DFT (PBE) predicts that In6N5As [R3] has a calculated energy separation between the highest filled and lowest empty states of 0.000 eV.